FrTl(SO4)2 in R-3 / r²SCAN / calculated bandgap energy 3.13 eV